DFT results

formula & functional & result \\
\hline
tin diffusion step along O-Si⁴⁺-O (around 32, 120° and 133° Si-O-Si angles) in model E of the +1.5%-strained amorphous SiO2 network & HSE06 hybrid DFT & hop reaction energy (EFS − EIS) 0.500 eV \\
Ge hopping along O-C(for Si⁴⁺)-O at a Si(110)/SiO2 interface, model A (around 12: Si-O-Si 131° and 129°) at +4.0% strain & PET-MAD (a learned potential) & hop reaction energy (EFS − EIS) 0.09 eV; migration barrier height ΔEm 1.68 eV \\
Ge diffusion step along Si⁰–Si²⁺–O for entry 32 of Si(001)–SiO2 interface model A (Si–Si separation of 2.36 Å, Si–O–Si angle of 142 degrees) & HSE06 (VASP, on a learned potential's structure, mesh: 2) & hop reaction energy (EFS − EIS) 0.280 eV \\
H migration along the O–Si⁴⁺–O path at a thick Si(001)/SiO2 interface (model D, around site 16, Si–O–Si angles 131° and 139°) & r²SCAN (VASP, relaxed, force limit: 0.025) & hop reaction energy (EFS − EIS) 0.610 eV \\
Na hopping along Si²⁺-O-Si²⁺ at a Si(001)/SiO2 interface, model B (across 15: Si-O-Si 143°) with charge +1 & HSE06 (CP2K, on a learned potential's structure) & hop reaction energy (EFS − EIS) -0.01 eV \\
C hopping along Si⁰-Si³⁺-O at a Si(110)/SiO2 interface, model A (entry 62: Si-Si 2.34 Å, Si-O-Si 150°) at -3.5% strain & HSE06 hybrid DFT & hop reaction energy (EFS − EIS) 3.58 eV; migration barrier height ΔEm 3.63 eV \\
B migration in the +1 charge state along the O–Si⁴⁺–O path at a thick, rough Si(001)/SiO2 interface (model C, around site 34, Si–O–Si angles 150° and 149°) & r²SCAN (VASP, relaxed, arrangements: 3) & hop reaction energy (EFS − EIS) -1.64 eV \\
Si jump Si³⁺ → Ge → Si⁴⁺ with germanium in place of the bridging oxygen in Si(001)/SiO2 interface model A (across no. 2, Si-O-Si bond angle of 124°) & HSE06 hybrid DFT & hop reaction energy (EFS − EIS) 0.140 eV \\
O hopping along O-Si⁴⁺-O at a Si(001)/SiO2 interface, model A (around 12: Si-O-Si 136° and 139°) & HSE06 (VASP, on relaxed structures) & hop reaction energy (EFS − EIS) 0.640 eV \\
Si diffusion via the O–Si⁴⁺–O path around site 12 in a-SiO2 model A (∠Si–O–Si = 123°, 154°) & PET-MAD (a learned potential) & hop reaction energy (EFS − EIS) 1.46 eV \\
O→Si⁴⁺→AlH jump of Te around site 30 in model B of the Si(001)/SiO2 interface (AlH occupying the O site, Si-O-Si bond angles of 153° and 157°) & r²SCAN (VASP, relaxed, force limit: 0.015) & hop reaction energy (EFS − EIS) -2.10 eV \\
B hopping along Si³⁺-Si³⁺-Se(for O) at a thick Si(001)/SiO2 interface, model G (entry 3: Si-Si 2.28 Å, Si-O-Si 126°) & r²SCAN (VASP, relaxed, arrangements: 6, force limit: 0.02, spin orbit: False) & hop reaction energy (EFS − EIS) 0.850 eV \\
Si migration along the O–Ir–O path (Ir replacing Si⁴⁺) at the Si(110)/SiO2 interface (model D, around site 29, Si–O–Si angles of 158° and 144°) & HSE06 (CP2K, on relaxed structures, force limit: 0.03, spin orbit: False) & hop reaction energy (EFS − EIS) -0.950 eV \\
P diffusion step along Si⁰–Si²⁺–O for entry 9 of Si(001)–SiO2 interface model A (Si–Si separation of 2.36 Å, Si–O–Si angle of 138 degrees) & HSE06 hybrid DFT & hop reaction energy (EFS − EIS) -0.430 eV \\
As hopping along Si⁰-Si²⁺-O at a Si(001)/SiO2 interface, model A (entry 32: Si-Si 2.36 Å, Si-O-Si 142°) at -1.2% strain & HSE06 (VASP, on relaxed structures, arrangements: 3) & hop reaction energy (EFS − EIS) 0.280 eV \\
Se diffusion step along Si⁰–Si²⁺–O for entry 30 of Si(001)–SiO2 interface model A (Si–Si separation of 2.39 Å, Si–O–Si angle of 141 degrees) & r²SCAN (VASP, relaxed, mesh: 1, repeats: 2x2x1, spin orbit: False) & hop reaction energy (EFS − EIS) 0.850 eV \\